Computed values

r²SCAN gives the TiTaN2 (10-12) surface (space group P63/mmc) a work function of 3.82 eV.
r²SCAN+rVV10 predicts that the Ba5Hg3O (001) surface (space group P4/nmm) has a work function of 2.76 eV.
PBEsol gives the MgAuCd (210) surface (space group F-43m) a work function of 4.16 eV.
r²SCAN predicts that the Zr10C9 (42-3) surface (space group C2/c) has a work function of 3.56 eV.
r²SCAN gives the Co2AlSi3 (211) surface (space group Pn-3m) (non-spin-polarized) a work function of 4.50 eV.
r²SCAN predicts that the Ba5Pt2Ga2O5 (111) surface (space group P4/nmm) has a work function of 2.08 eV.
r²SCAN predicts that the Ir3GeSi2 (031) surface (space group Pnma) has a work function of 4.80 eV.
r²SCAN predicts that the CrNb4S4 (310) surface (space group I4/m) has a work function of 3.77 eV.